With HSE06+D3, we obtain for Sn<sub>4</sub>S<sub>5</sub> (#87) a volume of 23.1 Å³ per atom.